Calculated properties

Compound; Symmetry; System; Method; Remark; Result
La2Au2GeIn; P3m1; -; DFT (PBEsol); -; mean density of states in a window of roughly ±0.2 eV centred on E_F 0.669 states/eV per atom
BaHg3; Pm-3m; -; PBEsol+D3(BJ); -; mean density of states in a window of roughly ±0.2 eV centred on E_F 0.900 states/eV per atom
purple plague (AuAl2); -; pressure: 16 GPa; DFT (PBEsol); -; "mean density of states in a window of roughly ±0.2 eV centred on E_F 0.285 states/eV per atom; Fermi-surface average of v_F 10.99 10⁵ m/s"
InTlSb2; P4/mmm; in the TlInBi2 lattice; DFT (PBEsol); -; "mean density of states in a window of roughly ±0.2 eV centred on E_F 0.468 states/eV per atom; Fermi-surface average of v_F 8.182 10⁵ m/s"
Ni6PtFe; Pmm2; -; revPBE; -; "mean density of states in a window of roughly ±0.2 eV centred on E_F 1.239 states/eV per atom; spin polarization near the Fermi level -70.23 %; maximum atom-resolved spin moment 2.921 Bohr magnetons"
AlAgPtRu2; I4mm; in the Ru2PtCuAl lattice; DFT (PBE); -; mean density of states in a window of roughly ±0.2 eV centred on E_F 0.944 states/eV per atom
SnFePb2O6; P4/mmm; -; DFT-LDA; doubtful; "mean density of states in a window of roughly ±0.2 eV centred on E_F 0.105 states/eV per atom; spin polarization near the Fermi level -17.15 %"
HfTiMo2C4; C2/m; -; vdW-DF2; -; mean density of states in a window of roughly ±0.2 eV centred on E_F 0.341 states/eV per atom
Mo2WTaP4; Pmm2; -; DFT (PBE); -; mean density of states in a window of roughly ±0.2 eV centred on E_F 0.384 states/eV per atom
Si3C2; Cm; -; DFT (r2SCAN); -; mean density of states in a window of roughly ±0.2 eV centred on E_F 0.131 states/eV per atom
orthorhombic NiGe; Pnma; at 9 GPa; MS2; -; mean density of states in a window of roughly ±0.2 eV centred on E_F 0.248 states/eV per atom
Co6NbTa; P-6m2; -2.4% strain applied along the [0001] axis; DFT (PBEsol); -; "mean density of states in a window of roughly ±0.2 eV centred on E_F 0.951 states/eV per atom; strain energy per atom 9.758 meV/atom; uniaxial stress (+ tensile, − compressive) -10.93 GPa"